LAK gives Ag1 Mo3 in P2/m, No. 10 a density of states N(E) averaged over approximately EF ± 0.2 eV of 0.682 states/eV per atom and a Fermi velocity averaged over the Fermi surface of 4.127 10⁵ m/s. LDA (VWN) predicts that NiAs-type VS has a density of states N(E) averaged over approximately EF ± 0.2 eV of 0.717 states/eV per atom and a Fermi velocity averaged over the Fermi surface of 3.764 10⁵ m/s. DFT-LDA predicts that Al1 B1 P2 in P-3m1, No. 164 has a density of states N(E) averaged over approximately EF ± 0.2 eV of 0.282 states/eV per atom. GGA-PBE predicts that Ca1 O2 Te1 Ti1 in P3m1, No. 156 (+6.75% shear strain between [0001] and [1-100]) has a density of states N(E) averaged over approximately EF ± 0.2 eV of 0.230 states/eV per atom, a strain-induced change in total energy of 8.891 meV per atom and a shear stress component of 2.261 GPa. DFT-LDA gives Ti2CN in R-3m (+3% biaxial strain in the (0001) plane, other dimensions held) a density of states N(E) averaged over approximately EF ± 0.2 eV of 0.342 states/eV per atom and a Fermi velocity averaged over the Fermi surface of 5.723 10⁵ m/s. PW91 predicts that a sheet of HfSeTe (+0.75% biaxial strain in its plane) has a density of states N(E) averaged over approximately EF ± 0.2 eV of 0.200 states/eV per atom. GGA-PBEsol gives Ge1 Ni1 Pt1 Si1 in P2_1/m, No. 11 (+3% uniaxial strain along [010]) a density of states N(E) averaged over approximately EF ± 0.2 eV of 0.363 states/eV per atom, a strain-induced change in total energy of 4.459 meV per atom and a uniaxial stress σ (positive in tension) of 3.411 GPa. vdW-DF-cx predicts that Au1 Pd1 Sn2 in P-3m1, No. 164 has a density of states N(E) averaged over approximately EF ± 0.2 eV of 0.355 states/eV per atom and a Fermi velocity averaged over the Fermi surface of 9.816 10⁵ m/s.